Computed values

compound & space group & case & theory & remark & result \\
\hline
gallium nitride & - & Ge_Ga–N_i complex, charge +1, C1 but nearly Cs symmetry, local vibrational mode: the 2nd highest of 4, an asymmetric Ge-N-Ga stretch & r2SCAN & - & mode frequency (harmonic) 818 cm^-1; ν̃_harm (¹⁴N → ¹⁵N at the defect's N) 797 cm^-1 \\
OH-terminated α-cristobalite SiO2(101) with 4.9 single Si-OH groups per nm² & - & band of the bend of OH bonded to Si (mixed with the Si-O stretch of OH bonded to Si; motion of the slab's own bonds; 6 modes per cell) at the reacting site after the step O-SiMe3* + WF6 → O-WF5* + SiMe3F (earlier: SiMe3(NMe2) binds at O-H and loses NMe2 as HNMe2), slab model with a cell area of 1.6 nm² & r2SCAN+rVV10 & such values missed their lab check in r2SCAN+rVV10; the product may have lower forms & harmonic vibrational frequency (intensity-weighted average) 881 cm^-1; harmonic band position after H → D exchange 702 cm^-1 \\
amorphous Al2O3 with 7.2 OH per nm² & - & band of the O-H stretch of hydrogen-bonded OH bonded to two Al (the lower in wavenumber of 2 such; one mode per cell), 1.1 nm² cell & r2SCAN+rVV10 & such values missed their lab check in r2SCAN+rVV10; one small patch, and a learned potential made the glass & harmonic normal-mode frequency 3428 cm^-1; harmonic band position after H → D exchange 2499 cm^-1 \\
zinc-blende SiGe & - & Sn_Ge–F_i complex, an ordered alloy, charge +1, C1 but nearly Cs symmetry, local vibrational mode: the highest of 5 found about its light atoms, mainly a stretch of Si-F & HSE06 at r2SCAN's lattice & the defect has a further local mode, which wasn't calculated & harmonic vibrational frequency (64-site supercell, single k-point) 704 cm^-1 \\
β-Si3N4(0001) surface terminated with 6.0 NH2 and 6.0 NH per nm² & - & band of the symmetric N-H stretch of NH2 bonded to Hf (one mode per cell) at the reacting site before the step N-Hf(NH2)(NMe2)2* + NH3 → N-Hf(NH2)2(NMe2)* + HNMe2 (earlier: Hf(NMe2)4 binds at N-H and loses NMe2 as HNMe2, then NH3 replaces the grafted group's NMe2 with NH2, releasing HNMe2), slab model with a cell area of 1.5 nm² & r2SCAN+rVV10 & such values missed their lab check in r2SCAN+rVV10 & harmonic normal-mode frequency 3473 cm^-1; anharmonic wavenumber ν̃_anh (Morse approximation) 3312 cm^-1; harmonic band position after H → D exchange 2512 cm^-1 \\
otherwise H-covered Si(110) & - & band of the bend of SiH bonded to three Si (4 modes per cell) at the reacting site after the step PH3(g) → PH2* + H* (at two bonded surface atoms (bare Ge and bare Ge)), 1.3 nm² cell & rev-vdW-DF2 & the product may have lower forms & harmonic vibrational frequency (intensity-weighted average) 608 cm^-1 \\
hydroxylated monoclinic HfO2(-111), with 2.3 terminal OH and 2.3 bridging OH per nm² & - & band of the O-H stretch of OH bonded to Hf and Mo (one mode per cell) at the reacting site after the step O-MoF5* + H2O → O-MoF4(OH)* + HF (earlier: MoF6 binds at O-H and loses F as HF), 1.3 nm² cell & rev-vdW-DF2 & such values missed their lab check in r2SCAN+rVV10; other bonds also changed, which the equation doesn't show; the product may have lower forms & harmonic normal-mode frequency 3634 cm^-1 \\
bixbyite indium oxide & Ia-3 & Mo_In–O_i complex, charge 0, C1 symmetry, local vibrational mode: the 2nd highest of 6 & r2SCAN & its lab check passed, but had no case like this & mode frequency (harmonic) 713 cm^-1; ¹⁸O-labelled mode wavenumber in the harmonic approximation (label replacing the ¹⁶O of the defect) 707 cm^-1; harmonic vibrational frequency with one ¹⁶O atom 2.39 Å from the defect's O replaced by ¹⁸O 699 cm^-1 \\
amorphous InGaZnO4 with 6.9 OH per nm² & - & band of the bend of OH bonded to Ga and W (mixed with the symmetric Ga-O stretch of OH bonded to Ga and W; the 2nd highest in wavenumber of 3 such; one mode per cell) at the reacting site after the step O-WF5* + H2O → O-WF4(OH)* + HF (earlier: WF6 binds at O-H and loses F as HF), 1.2 nm² cell & r2SCAN+rVV10 & such values missed their lab check in r2SCAN+rVV10; one small patch, and a learned potential made the glass; the product may have lower forms & harmonic normal-mode frequency 702 cm^-1 \\
pristine Mo(110) slab & - & band of the rock of CH3 bonded to Pt (the higher in wavenumber of 2 such; one mode per cell) at the reacting site after the step Pt(MeCp)Me3 → Pt(MeCp)Me2* + Me*, slab model with a cell area of 1.1 nm² & PBEsol & such values missed their lab check in r2SCAN+rVV10; other bonds also changed, which the equation doesn't show; the product may have lower forms & harmonic normal-mode frequency 771 cm^-1 \\
(2×2)-O/Ir(111), 0.25 ML in fcc hollow sites & - & band of the bend of CH bonded to two C and Pt (mixed with the C-C stretch of CH bonded to two C and Pt; the 4th highest in wavenumber of 6 such; one mode per cell) at the reacting site after the step Pt(MeCp)Me3 → C9H15Pt* + H* (Pt(MeCp)Me3 dissociates at a C-H bond of the ring's methyl), slab model with a cell area of 1.0 nm² & rev-vdW-DF2 & such values missed their lab check in r2SCAN+rVV10; the product may have lower forms & harmonic normal-mode frequency 1011 cm^-1 \\
bare Ru(0001) & - & band of the antisymmetric deformation of CH3 bonded to two Ru (the lower in wavenumber of 2 such; one mode per cell) at the reacting site after the step AlMe3 → AlMe2* + Me*, 1.0 nm² cell & r2SCAN+rVV10 & such values missed their lab check in r2SCAN+rVV10; the product may have lower forms & harmonic normal-mode frequency 1262 cm^-1; harmonic band position after H → D exchange 913 cm^-1 \\